Simulation summary

With r2SCAN+rVV10, we obtain for InSn₂As(100) [I4̄2d, #122] a surface energy σ of 0.61 J/m2. Calculations on La₂MgO₂Se₂ [P4̄m2, #115] with r²SCAN yield an electronic part of the relative permittivity at the r²SCAN level of 5.19. Calculations on an O self-interstitial (Oᵢ) in Co₇O₂(AsO₆)(AsO₄) [Imma, #74] with r2SCAN+U yield a single-atom oxygen binding energy in the host of -1.25 eV, a change in cell volume induced by one extra oxygen atom of 8.3 Å3, a difference in total cell magnetic moment (with minus without one interstitial O atom) of 0.00 Bohr magnetons and an unsigned volume change induced by one extra oxygen atom of 8.31 Å3. With r²SCAN, we obtain for Bi8CoSi7O28 [P1] a bulk modulus B_0 of 69 GPa. Calculations on K2SnSe3 [P-1] with r2SCAN+rVV10 yield a density of 3.69 g/cm³, a formation energy with respect to competing phases of 8 meV per atom and a crystal binding energy relative to isolated atoms of 3.28 eV/atom. In the lab, it shows a density of 3.53 g/cm³ (triclinic, single crystal, calculated from X-ray cell). Calculations on ErPdGa(101) [Pnma, #62] with RPBE (remark: on (101), next to Er, at a higher saddle than the lowest, with the bond at 1.50 Å) yield a RPBE transition-state energy for O₂ dissociation of -3.32 eV. With r²SCAN, we obtain for Y₂AuSe [Cmcm, #63] a volume of 24.2 A^3/atom. With r2SCAN+rVV10, we obtain for InSb3Te6 [P21/m] a density of 6.06 g/cm³, a formation energy with respect to competing phases of 72 meV per atom and a crystal binding energy relative to isolated atoms of 2.73 eV/atom.